Formula  Case  Functional  Remark  off-center distance of the Si dopant, charge state -1 [Å]  off-center distance of the Si dopant, charge state -2 [Å]  off-center distance of the Si dopant, charge state -3 [Å]
rhombohedral YOF  Si-for-F substitution (Si(F))  hybrid DFT (HSE06)  this charge state isn't settled  2.00  0.76  0.77